Simulation summary

thermal ALD of Rh on Rh(111) using Rh(C2H4)2(acac) and H2O2 (doses: 10 Pa for 2 s then 100 Pa for 10 s, with 5 s purges, acac: acetylacetonate) was studied in a mean-field microkinetic model on rev-vdW-DF2 (worse than guessing on published processes) (remark: this model missed its lab check; the model has no sink for the precursor's carbon, so any that stays limits growth; no growth of Rh, with solid C favoured; that may be false, as this functional puts deposition too far uphill), where its net growth per cycle of rhodium at a deposition temperature of 100 °C equals 0.061 atoms/nm².